beta-silicon nitride(0001) slab, thickness t = 5.8 Å
functional: PET-OMAD-S (machine-learned potential)
E_surf: 2.75 J/m^2
observed: Si3N4 (phase not stated): mean surface energy = 1.8 J/m² (powder, clean, not oxidised)